At the r2SCAN+U level, a neutral O monovacancy in β-BiFeO3 (lattice site 8d, (x, y, z) = (0.2, 0.55, 0.69), μ_O at the O-rich limit) (remark: Another defect let the crystal relax to a form that is 4 meV per atom lower, so the crystal is unstable at 0 K) shows a variation of the total magnetic moment of 0.0 μ_B.